Computed values

According to CCSD(T)//ωB97X-D3(BJ), the gas-phase dissociative electron attachment e⁻ + InMe(Me-amd) → InMe + Me-amd⁻ (Me-amd: N,N'-dimethylacetamidinato) (remark: not checked against measurements) has a thermochemical onset at 0 K of 0.23 eV. According to r2SCAN-D4//ωB97X-D3(BJ), the gas-phase ion-pair formation e⁻ + Ni(OH)(iPr-amd) → Ni(iPr-amd)⁺ + OH⁻ + e⁻ (iPr-amd: N,N'-diisopropylacetamidinato) (remark: not checked against measurements) has a thermochemical onset at 0 K of 8.42 eV. According to CCSD(T)//ωB97X-D3(BJ), the gas-phase dissociative ionization e⁻ + ZnEt2(OH2) → ZnEt(OH2) + C2H5⁺ + 2 e⁻ (remark: not checked against measurements) has a thermochemical onset at 0 K of 11.11 eV. At the B2GP-PLYP-D3(BJ)//ωB97X-D3(BJ) level, the gas-phase dissociative electron attachment e⁻ + Te(NH2)(NHtBu) → Te(NHtBu) + NH2⁻ (remark: not checked against measurements) shows a thermochemical onset at 0 K of 1.54 eV. According to r2SCAN-D4//ωB97X-D3(BJ), the gas-phase dissociative electron attachment e⁻ + Zr(OMe)4(OMe2) → Zr(OMe)3(OMe2) + OCH3⁻ (remark: not checked against measurements) has a thermochemical onset at 0 K of 3.22 eV. According to PBE0-D3(BJ)//ωB97X-D3(BJ), the gas-phase dissociative electron attachment e⁻ + TePh2 → TePh⁻ + Ph (remark: not checked against measurements) has a thermochemical onset at 0 K of 0.60 eV. According to r2SCAN-D4//ωB97X-D3(BJ), the gas-phase dissociative ionization e⁻ + Pd(OH)(dmap) → Pd(OH)⁺ + dmap + 2 e⁻ (dmap: 1-dimethylamino-2-propoxo) (remark: not checked against measurements; the double hybrid and the other functionals disagree) has a thermochemical onset at 0 K of 11.90 eV. At the B2GP-PLYP-D3(BJ)//ωB97X-D3(BJ) level, the gas-phase ion-pair formation e⁻ + LaH(iPr)2 → La(iPr)2⁺ + H⁻ + e⁻ (remark: not checked against measurements) shows a thermochemical onset at 0 K of 6.72 eV. According to r2SCAN-D4//ωB97X-D3(BJ), the gas-phase dissociative ionization e⁻ + Co(CF3)(CO)3 → Co(CO)3⁺ + CF3 + 2 e⁻ (remark: not checked against measurements; a ground state's spin is unsure) has a thermochemical onset at 0 K of 9.80 eV. According to CCSD(T)//ωB97X-D3(BJ), the gas-phase dissociative electron attachment e⁻ + PMe2(SiMe3) → PMe2⁻ + SiMe3 (remark: not checked against measurements) has a thermochemical onset at 0 K of 2.46 eV. According to CCSD(T)//ωB97X-D3(BJ), the gas-phase dissociative ionization e⁻ + AlMe2(Me-amd) → AlMe(Me-amd)⁺ + CH3 + 2 e⁻ (Me-amd: N,N'-dimethylacetamidinato) (remark: not checked against measurements) has a thermochemical onset at 0 K of 8.58 eV. According to B2GP-PLYP-D3(BJ)//ωB97X-D3(BJ), the gas-phase ion-pair formation e⁻ + Cr(CO)4(NMe3) → Cr(CO)4⁻ + NMe3⁺ + e⁻ (remark: not checked against measurements; spin-contaminated) has a thermochemical onset at 0 K of 7.82 eV. According to B2GP-PLYP-D3(BJ)//ωB97X-D3(BJ), the gas-phase dissociative ionization e⁻ + Ta(NMe2) → Ta + NMe2⁺ (rearranged) + 2 e⁻ (remark: not checked against measurements; spin-contaminated; an atom's spin-orbit lowering may be too small) has a thermochemical onset at 0 K of 9.34 eV. According to CCSD(T)//ωB97X-D3(BJ), the gas-phase dissociative ionization e⁻ + P(NHMe)3 → P(NHMe)2⁺ + NHMe + 2 e⁻ (remark: not checked against measurements) has a thermochemical onset at 0 K of 8.83 eV. At the r2SCAN-D4//ωB97X-D3(BJ) level, the gas-phase dissociative electron attachment e⁻ + La(allyl)3 → La(allyl)2 + allyl⁻ (remark: not checked against measurements) shows a thermochemical onset at 0 K of 2.39 eV. At the ωB97M-V//ωB97X-D3(BJ) level, the gas-phase ion-pair formation e⁻ + SbMe2(NHtBu) → SbMe2⁻ + NHtBu⁺ (rearranged) + e⁻ (remark: not checked against measurements) shows a thermochemical onset at 0 K of 6.62 eV. At the CCSD(T)//ωB97X-D3(BJ) level, the gas-phase dissociative ionization e⁻ + FeCp(CO) → Fe(CO) + Cp⁺ + 2 e⁻ (remark: not checked against measurements; some of this molecule's thresholds have a large triples correction; a ground state's spin is unsure) shows a thermochemical onset at 0 K of 12.80 eV. At the ωB97M-V//ωB97X-D3(BJ) level, the gas-phase ion-pair formation e⁻ + ScH(OiPr)2 → ScH(OiPr)⁺ + OiPr⁻ + e⁻ (remark: not checked against measurements) shows a thermochemical onset at 0 K of 9.30 eV. At the CCSD(T)//ωB97X-D3(BJ) level, the gas-phase ion-pair formation e⁻ + triaz → (CH3)2CHNN⁻ (as loosely held pieces) + NiPr⁺ (rearranged) + e⁻ (parent molecule: the neutral radical of the 1,3-diisopropyltriazenido ligand) (remark: not checked against measurements) shows a thermochemical onset at 0 K of 7.43 eV. At the CCSD(T)//ωB97X-D3(BJ) level, the gas-phase dissociative electron attachment e⁻ + Mo(EtCp) → Mo + EtCp⁻ (remark: not checked against measurements) shows a thermochemical onset at 0 K of 0.58 eV. According to r2SCAN-D4//ωB97X-D3(BJ), the gas-phase dissociative electron attachment e⁻ + Zr(OMe)4(PH3) → Zr(OMe)3(PH3)⁻ (as loosely held pieces) + OCH3 (remark: not checked against measurements) has a thermochemical onset at 0 K of 4.38 eV. According to B2GP-PLYP-D3(BJ)//ωB97X-D3(BJ), the gas-phase dissociative ionization e⁻ + MnCp(CO)(PF3) → MnCp(CO) + PF3⁺ + 2 e⁻ (remark: not checked against measurements; a ground state's spin is unsure; spin-contaminated) has a thermochemical onset at 0 K of 12.84 eV. According to PBE0-D3(BJ)//ωB97X-D3(BJ), the gas-phase dissociative electron attachment e⁻ + MgCp(CF3) → Mg(CF3)⁻ + Cp (remark: not checked against measurements) has a thermochemical onset at 0 K of 2.02 eV. According to B2GP-PLYP-D3(BJ)//ωB97X-D3(BJ), the gas-phase dissociative electron attachment e⁻ + P(SMe)3 → P(SMe)2 + SMe⁻ (remark: not checked against measurements) has a thermochemical onset at 0 K of 0.85 eV. According to PBE0-D3(BJ)//ωB97X-D3(BJ), the gas-phase dissociative electron attachment e⁻ + Nb(O)H(OiPr)2 → NbH(OiPr)2 + O⁻ (remark: not checked against measurements) has a thermochemical onset at 0 K of 6.06 eV. According to PBE0-D3(BJ)//ωB97X-D3(BJ), the process e⁻ + SnF(hmds)(g) → SnF(g) + hmds⁺(g, rearranged) + 2 e⁻ (hmds: bis(trimethylsilyl)amido) (remark: not checked against measurements) has a thermochemical onset at 0 K of 9.09 eV. According to ωB97M-V//ωB97X-D3(BJ), the gas-phase dissociative electron attachment e⁻ + TeH(NHtBu) → TeH + NHtBu⁻ (remark: not checked against measurements) has a thermochemical onset at 0 K of 1.18 eV. According to CCSD(T)//ωB97X-D3(BJ), the gas-phase dissociative electron attachment e⁻ + ScH(NMe2)2 → Sc(NMe2)2⁻ + H (remark: not checked against measurements) has a thermochemical onset at 0 K of 2.41 eV. At the r2SCAN-D4//ωB97X-D3(BJ) level, the gas-phase dissociative electron attachment e⁻ + WCl5(NHtBu) → WCl4(NHtBu) + Cl⁻ (remark: not checked against measurements) shows a thermochemical onset at 0 K of -1.31 eV.